DFT results

According to DD-RSH-CAM, gold at the gallium position in Ga₇AlAs₈ (F4̄3m, #216) (an ordered alloy, on the 4a site with 4 As neighbours at a mean 2.46 Å) (remark: this charge state isn't settled) has a distance from the Au atom to its nearest neighbour, As (charge +1) of 2.47 Å, a displacement of the Au atom from the lattice site (charge +1) of 0.05 Å, a distance from the Au atom to its nearest neighbour, As (charge 0) of 2.47 Å, a displacement of the Au atom from the lattice site (charge 0) of 0.06 Å, a distance from the Au atom to its nearest neighbour, As (charge -1) of 2.48 Å and a displacement of the Au atom from the lattice site (charge -1) of 0.06 Å.

According to HSE06 on r²SCAN geometries, a Ga atom (bonded to 4 O; 3.03 Å from the defect) at interstitial H (charge +1; as a hydroxyl; nearest metals Ga at 2.4 Å, Zn at 2.5 Å, Ga at 2.6 Å, Ga at 3.0 Å and Ga at 3.1 Å) in a-Ga-Zn-O (cation ratio Ga:Zn = 2:1) (remark: such values missed their lab check; a learned potential made the glass; the sign means little, as η is near 1) has a quadrupole coupling C_Q of ⁷¹Ga of 13.1 MHz.

At the RPBE on r²SCAN geometries level, magnesium interstitial migration in HfB₂ (hafnium diboride) (P6/mmm, #191) (remark: not checked against measurements; may not be converged with the cell's size) shows a solution energy at the highest saddle (against bulk Mg) of 13.61 eV.

According to r²SCAN on HSE06 geometries, palladium at the silicon position in 4H-carborundum (4H polytype, charge -1, spin 3/2, on the hexagonal site of Si, about C3v symmetry, nucleus: Si with 4 C at 1.87 to 1.89 Å, 6.18 Å from the atom with the most spin, mean of 3 alike) (remark: the isotropic part lacks core polarization) has an isotropic ²⁹Si hyperfine coupling a of -2.52 MHz and an axial ²⁹Si hyperfine coupling b (A∥ = a + 2b) of -0.22 MHz.

According to LAK on r²SCAN geometries, an O atom (bonded to 1 In and 3 Zn at 1.94 to 2.17 Å) in a-In-Zn-O (cation ratio In:Zn = 1:5) (defect-free, quenched sample 5) (remark: such values missed their lab check; a learned potential made the glass) has a quadrupole coupling C_Q of ¹⁷O of 1.87 MHz.

At the optB86b-vdW on r²SCAN geometries level, vacancy-mediated migration of iridium in Ni₃Si (trinickel silicide) (Pm3̄m, #221) (on Ni's site, paired with a vacancy of Ni) (remark: not checked against measurements; activation energies built on it missed their lab check) shows a migration barrier (in all three dimensions) of 1.22 eV and a top of the highest hop in which the guest moves (above the lowest guest-vacancy pair) of 1.22 eV.

At the LC-ωPBE-D3(BJ)/SMD//B3LYP-D4 level, aqueous H₂SO₅ oxidation of the Si-C bond in a Si(OH)F₂-CH₃ cluster representing low-k SiCOH (3 further explicit waters, etchant at 1 mol/L, its parts already together, multistep oxidation) (remark: this method missed its lab check) shows a Gibbs energy of the reactant complex relative to the separated reactants (25 °C) of 19.7 kJ/mol, a Gibbs energy of the first transition state relative to the separated reactants (Si-O forms and 2 H transfers, 25 °C) of 59.8 kJ/mol, a Gibbs energy of the intermediate relative to the separated reactants (adduct, 25 °C) of 59.2 kJ/mol, a Gibbs energy of the second transition state relative to the separated reactants (C-O forms, Si-C breaks, O-O breaks and 2 H transfers, 25 °C) of 171.2 kJ/mol and a Gibbs energy of the product complex relative to the separated reactants (25 °C) of -316.4 kJ/mol.

According to r²SCAN ΔSCF on r²SCAN+rVV10 geometries, a Cl atom (in Cl4Mo; bonded to Mo, and to Cu of the surface; one of 2 alike) of the adsorbed product of the step MoCl5 → MoCl4* + Cl* on bare Cu(110) slab (coverage 0.93 per nm²) (remark: not checked against measurements; the product may have lower forms) has a core-level Cl 2p3/2 binding-energy shift (relative to Cl bonded to H in gaseous HCl, after adding the adsorbate-free surface's work function) of -4.40 eV, an initial-state part of the Cl 2p3/2 shift (relative to Cl bonded to H in gaseous HCl, after adding the adsorbate-free surface's work function) of -0.37 eV and a final-state (screening) part of the Cl 2p3/2 shift (relative to Cl bonded to H in gaseous HCl, after adding the adsorbate-free surface's work function) of -4.03 eV.